DFT results

RPBE on r²SCAN geometries predicts that Bi on Ir's site in IrO2 in P42/mnm (remark: not checked against measurements) has a Bi impurity formation energy, referenced to bulk Bi and bulk Ir of 0.63 eV. PBEsol on r²SCAN geometries gives interstitial V in IrSi in Pnma (remark: not checked against measurements) an E_sol(V) vs. bulk V of 1.84 eV. optB86b-vdW on r²SCAN geometries gives Cu_Si in NiSi2 in Fm-3m, #225 (chemical-potential range limited by precipitation of the pure elements or by vacancies forming spontaneously, without other compounds as competing phases) (remark: not checked against measurements) a solution energy of Cu under Ni-rich conditions, relative to bulk Cu of -0.86 eV and a solution energy of Cu under Si-rich conditions, relative to bulk Cu of -0.37 eV. RPBE on r²SCAN geometries gives Pt_N in MoN in Pnma, #62 (chemical-potential range limited by precipitation of the pure elements or by vacancies forming spontaneously, without other compounds as competing phases) (remark: not checked against measurements; the perfect host can distort, which makes this less sure) a solution energy of Pt under Mo-rich conditions, relative to bulk Pt of 4.65 eV and a solution energy of Pt under N-rich conditions, relative to bulk Pt of 5.09 eV. optB86b-vdW on r²SCAN geometries gives Ge_C in WC in P-6m2, #187 (remark: not checked against measurements) a defect formation energy of dissolved Ge, carbon chemical potential from diamond, Ge from its bulk of 4.66 eV. RPBE on r²SCAN geometries predicts that Sn on Nb's site in NbSi2 in P6222 (rich limits set by the pure elements or spontaneous vacancies, ignoring other compounds) (remark: not checked against measurements) has a solution energy of Sn under Nb-rich conditions, relative to bulk Sn of 5.10 eV and a solution energy of Sn under Si-rich conditions, relative to bulk Sn of 3.52 eV. PBEsol on r²SCAN geometries predicts that substitutional vanadium on the zirconium site in ZrSi2 in Cmcm, #63 (chemical-potential range limited by precipitation of the pure elements or by vacancies forming spontaneously, without other compounds as competing phases) (remark: not checked against measurements) has a solution energy of V under Zr-rich conditions, relative to bulk V of 1.87 eV and a solution energy of V under Si-rich conditions, relative to bulk V of -0.40 eV. PBEsol on r²SCAN geometries gives Pd on Co's site in CoSi2 in Fm-3m (remark: not checked against measurements) a Pd impurity formation energy, referenced to bulk Pd and bulk Co of 0.70 eV. PBEsol on r²SCAN geometries predicts that Mo_Nb in NbAl3 in I4/mmm, #139 (remark: not checked against measurements) has a Mo impurity formation energy, referenced to bulk Mo and bulk Nb of 0.47 eV. RPBE on r²SCAN geometries gives Fe_Au in AuAl2 in Fm-3m, #225 (chemical-potential range limited by precipitation of the pure elements or by vacancies forming spontaneously, without other compounds as competing phases) (remark: not checked against measurements) a solution energy of Fe under Au-rich conditions, relative to bulk Fe of 1.05 eV and a solution energy of Fe under Al-rich conditions, relative to bulk Fe of -0.20 eV. RPBE on r²SCAN geometries gives Mg on Ni's site in Ni2Al3 in P-3m1 (rich limits set by the pure elements or spontaneous vacancies, ignoring other compounds) (remark: not checked against measurements) a solution energy of Mg under Ni-rich conditions, relative to bulk Mg of 2.51 eV and a solution energy of Mg under Al-rich conditions, relative to bulk Mg of 1.03 eV. r2SCAN gives interstitial Cr in NbB2 in P6/mmm (remark: not checked against measurements; the ideal crystal is unstable in this method; it pushes an atom of B off its site) an E_sol(Cr) vs. bulk Cr of 7.27 eV. RPBE on r²SCAN geometries gives zirconium interstitial in amorphous WSi2 (largest-void insertion with ionic relaxation, mean of the per-site values) (remark: not checked against measurements; a learned potential made the glass; the glass settled further at some sites) an E_sol vs. bulk Zr of -1.10 eV. r2SCAN predicts that B trapped at a vacancy of Zr in ZrN in Fm-3m, #225 (relative to the defect-free crystal, B adjacent to 3 N, B2H6 as B source and H2 as by-product, pure Zr as reservoir for the removed Zr) (remark: not checked against measurements) has a solution energy without ZPE correction of 4.92 eV and a solution energy E_sol including zero-point energy of 4.62 eV. PBEsol on r²SCAN geometries predicts that an excess Sb atom in a SiC:H dielectric with 42% H (total charge +1, EF halfway between the band edges, sample mean over cells with the metal at each cell's lowest-energy site) (remark: not checked against measurements; the glass is a bond-switching model; the glass settled further in some cells) has an E_sol vs. bulk Sb of 2.42 eV and a solution energy relative to a free Sb atom of -0.68 eV. r2SCAN predicts that Zr_Ti in RuTi in Pm-3m, #221 (chemical-potential range limited by precipitation of the pure elements or by vacancies forming spontaneously, without other compounds as competing phases) (remark: not checked against measurements) has a solution energy of Zr under Ru-rich conditions, relative to bulk Zr of -1.06 eV and a solution energy of Zr under Ti-rich conditions, relative to bulk Zr of 0.64 eV.